Computed values

* amorphous HfO2 with 6.7×10¹⁴ OH/cm², HfCl4 adsorbed on a full inhibitor layer of methanethiol (bound by MeSH + OH* → CH3S* + H2O; 3.3 per nm²), A = 1.19 nm², P = 10 Pa: transition-state theory on HSE06-D3(BJ)//r²SCAN+rVV10 (remark: not checked against measurements; one patch of a glass that a learned potential made; with estimated vibrations) log10 of the equilibrium fractional coverage by the intact molecule, ignoring reactions (250 °C) 0.0
* clean W(110), (cyclopentadienyl)tris(dimethylamido)hafnium adsorbed on a full inhibitor layer of 1-octanethiol (bound by OctSH → C8H17S* + ½ H2; 6.1 per nm²), A = 1.48 nm², P = 10 Pa: transition-state theory on rev-vdW-DF2//r²SCAN+rVV10 (remark: not checked against measurements; with estimated vibrations) log10 of the equilibrium fractional coverage by the intact molecule, ignoring reactions (250 °C) -11.9
* amorphous Al2O3 with 7.2×10¹⁴ OH/cm², bis(acetylacetonato)dioxomolybdenum adsorbed on a full inhibitor layer of bis(dimethylamino)dimethylsilane (bound by SiMe2(NMe2)2 + H* → SiC4H12N* + C2H7N; 1.8 per nm²), less one molecule per cell,, A = 1.11 nm², P = 10 Pa: transition-state theory on r²SCAN+rVV10 (remark: not checked against measurements; crowded by its periodic images; one patch of a glass that a learned potential made; the slab has a lower form; with estimated vibrations) log10 of the equilibrium fractional coverage by the intact molecule, ignoring reactions (250 °C) 0.0
* wurtzite CoO(0001) with 5.7 bridging OH per nm² (a model of cobalt's native oxide), carrying the product of O-H* + Mo(NMe2)4 → O-Mo(NMe2)3* + HNMe2, H2 adsorbed, A = 1.40 nm², P = 10 Pa: transition-state theory on rev-vdW-DF2//r²SCAN+rVV10 (remark: not checked against measurements; the precursor's own reaction is doubtful; the reference surface relaxed to a lower form; this method nearly closes the oxide's gap) log10 of the equilibrium fractional coverage by the intact molecule, ignoring reactions (250 °C) -8.2
* α-cristobalite SiO2(101) with 4.9 Cl per nm², methoxo(methyl)bis(methylcyclopentadienyl)hafnium adsorbed, 1.63 nm² cell, gas at 10 Pa: transition-state theory on rev-vdW-DF2//r²SCAN+rVV10 (remark: not checked against measurements) log10 of the equilibrium fractional coverage by the intact molecule, ignoring reactions (250 °C) -9.7
* amorphous Si3N4, surface groups: 4.3 NH2/nm² + 4.3 NH/nm², tetrakis(dimethylamido)hafnium adsorbed on a full inhibitor layer of pinacolborane (bound by HBpin + H* → BC6H12O2* + H2; 1.7 per nm²), A = 1.16 nm², P = 10 Pa: transition-state theory on ωB97M-V//r²SCAN+rVV10 (remark: not checked against measurements; one patch of a glass that a learned potential made; the slab has a lower form; with estimated vibrations) log10 of the equilibrium fractional coverage by the intact molecule, ignoring reactions (250 °C) -6.6
* amorphous MoO3 with 4.1 OH per nm² (a model of molybdenum's native oxide), (1,3-cyclohexadiene)(p-cymene)ruthenium adsorbed, 1.46 nm² cell, gas at 10 Pa: transition-state theory on r²SCAN+rVV10 (remark: not checked against measurements; one patch of a glass that a learned potential made) log10 of the equilibrium fractional coverage by the intact molecule, ignoring reactions (250 °C) 0.0
* clean Cu(111), hydridodimethylaluminium adsorbed on a full inhibitor layer of butanethiol (bound by BuSH → C4H9S* + ½ H2; 6.1 per nm²), less one molecule per cell,, A = 1.48 nm², P = 10 Pa: transition-state theory on optB88-vdW//r²SCAN+rVV10 (remark: not checked against measurements; with estimated vibrations) log10 of the equilibrium fractional coverage by the intact molecule, ignoring reactions (250 °C) 0.0
* clean Mo(110), MoCl5 adsorbed on a full inhibitor layer of 1-hexene (bound by BuCHCH2 → BuCHCH2*; 3.3 per nm²), A = 1.54 nm², P = 10 Pa: transition-state theory on r²SCAN+rVV10 (remark: not checked against measurements; the adsorbed precursor has a lower state, perhaps behind a barrier; with estimated vibrations) log10 of the equilibrium fractional coverage by the intact molecule, ignoring reactions (400 °C) 0.0
* amorphous WO3, OH coverage 4.1 nm⁻² (native WOx model), MoO2Cl2 adsorbed on a full inhibitor layer of trimethoxy(propyl)silane (bound by Si(nPr)(OMe)3 + H* → SiC5H13O2* + CH4O; 2.0 per nm²), less one molecule per cell,, A = 1.46 nm², P = 10 Pa: transition-state theory on HSE06-D3(BJ)//r²SCAN+rVV10 (remark: not checked against measurements; one patch of a glass that a learned potential made; with estimated vibrations) log10 of the equilibrium fractional coverage by the intact molecule, ignoring reactions (400 °C) -7.4
* Ge(100)-(2×1), with one H on each dimer atom, AsH3 adsorbed, 1.28 nm² cell, gas at 10 Pa: transition-state theory on r²SCAN+rVV10 (remark: not checked against measurements) log10 of the equilibrium fractional coverage by the intact molecule, ignoring reactions (250 °C) -8.9
* Si0.5Ge0.5(100) with Si–Ge dimers each carrying OH on the Si and H on the Ge, the OH alternating sides along the row, MoO2Cl2 adsorbed on a full inhibitor layer of (dimethylamino)trimethylsilane (bound by SiMe3(NMe2) + H* → SiC3H9* + C2H7N; 3.3 per nm²), less one molecule per cell,, A = 1.22 nm², P = 10 Pa: transition-state theory on r²SCAN+rVV10 (remark: not checked against measurements; one random arrangement of the alloy; with estimated vibrations) log10 of the equilibrium fractional coverage by the intact molecule, ignoring reactions (400 °C) -7.6
* 2×1 reconstruction of Si(100) with one OH and one H coadsorbed on each dimer and OH at the same end of every dimer in a row, tetrakis(dimethylamido)hafnium adsorbed on a full inhibitor layer of (dimethylamino)trimethylsilane (bound by SiMe3(NMe2) + H* → SiC3H9* + C2H7N; 3.4 per nm²), less one molecule per cell,, A = 1.18 nm², P = 10 Pa: transition-state theory on HSE06-D3(BJ)//r²SCAN+rVV10 (remark: not checked against measurements; with estimated vibrations) log10 of the equilibrium fractional coverage by the intact molecule, ignoring reactions (250 °C) -7.5
* clean Ru(0001), tris(acetylacetonato)rhodium adsorbed, A = 1.57 nm², P = 10 Pa: transition-state theory on r²SCAN+rVV10 (remark: crowded by its periodic images; the adsorbed molecule has a nearly broken bond) log10 of the equilibrium fractional coverage by the intact molecule, ignoring reactions (250 °C) 0.0
* AlN(0001), with NH2 on three in four of the top Al atoms and NH3 on the rest, carrying the product of Ru(PhEt)(Et-chd) → Ru(PhEt)* + Et-chd, H2 adsorbed, A = 1.00 nm², P = 10 Pa: transition-state theory on HSE06-D3(BJ)//r²SCAN+rVV10 (remark: not checked against measurements; includes a rearrangement of the surface; the polar slab has an unscreened field; the precursor's own reaction is doubtful) log10 of the equilibrium fractional coverage by the intact molecule, ignoring reactions (250 °C) -7.8
* clean Pt(111), (cyclopentadienyl)tris(dimethylamido)hafnium adsorbed, A = 1.07 nm², P = 10 Pa: transition-state theory on optB88-vdW//r²SCAN+rVV10 (remark: not checked against measurements; its electronic state is in doubt) log10 of the equilibrium fractional coverage by the intact molecule, ignoring reactions (250 °C) 0.0
* hexagonal-phase La2O3(0001) hydroxylated to 10.0 OH groups/nm², MoO2Cl2 adsorbed on a full inhibitor layer of butanethiol (bound by BuSH + OH* → C4H9S* + H2O; 5.8 per nm²), A = 1.20 nm², P = 10 Pa: transition-state theory on optB88-vdW//r²SCAN+rVV10 (remark: not checked against measurements; the slab has a lower form; the surface has many forms, and lower ones may exist; with estimated vibrations) log10 of the equilibrium fractional coverage by the intact molecule, ignoring reactions (400 °C) -10.5
* bare NiAl(110) slab, bis(ethylcyclopentadienyl)ruthenium adsorbed, A = 0.92 nm², P = 10 Pa: transition-state theory on optB88-vdW//r²SCAN+rVV10 (remark: not checked against measurements; crowded by its periodic images) log10 of the equilibrium fractional coverage by the intact molecule, ignoring reactions (250 °C) -3.1
* clean Rh(111), MoCl5 adsorbed on a full inhibitor layer of butanethiol (bound by BuSH → C4H9S* + ½ H2; 7.0 per nm²), less one molecule per cell,, A = 0.99 nm², P = 10 Pa: transition-state theory on rev-vdW-DF2//r²SCAN+rVV10 (remark: not checked against measurements; each molecule is taken to wait as the bound ion; its electronic state is in doubt; r2SCAN+rVV10's magnetism here may be an artefact; the adsorbed precursor is ionized, so this holds only at about one per cell; the reference layer relaxed to a lower form; with estimated vibrations) log10 of the equilibrium fractional coverage by the intact molecule, ignoring reactions (400 °C) -4.9
* bare TiN(100) slab, tricarbonyl(trimethylenemethane)ruthenium adsorbed on a full inhibitor layer of 1-octanethiol (bound by OctSH → C8H17S* + ½ H2; 5.6 per nm²), less one molecule per cell,, A = 1.78 nm², P = 10 Pa: transition-state theory on rev-vdW-DF2//r²SCAN+rVV10 (remark: not checked against measurements; its electronic state is in doubt; the reference layer relaxed to a lower form; with estimated vibrations) log10 of the equilibrium fractional coverage by the intact molecule, ignoring reactions (250 °C) -10.7
* hydroxylated wurtzite ZnO(0001), with 5.6 bridging OH per nm², tetrakis(dimethylamido)hafnium adsorbed on a full inhibitor layer of (dimethylamino)trimethylsilane (bound by SiMe3(NMe2) + H* → SiC3H9* + C2H7N; 2.8 per nm²), less one molecule per cell,, 1.44 nm² cell, gas at 10 Pa: transition-state theory on rev-vdW-DF2//r²SCAN+rVV10 (remark: not checked against measurements; the polar slab has an unscreened field; with estimated vibrations) log10 of the equilibrium fractional coverage by the intact molecule, ignoring reactions (250 °C) -8.5
* amorphous RuO2 film on Ru(0001) bearing 3.8 OH/nm² (model of the native oxide on Ru), HfCl4 adsorbed on a full inhibitor layer of pyridine (bound by pyridine → pyridine*; 1.9 per nm²), A = 1.57 nm², P = 10 Pa: transition-state theory on optB88-vdW//r²SCAN+rVV10 (remark: not checked against measurements; its electronic state is in doubt; one patch of a glass that a learned potential made; the reference layer relaxed to a lower form; with estimated vibrations) log10 of the equilibrium fractional coverage by the intact molecule, ignoring reactions (250 °C) 0.0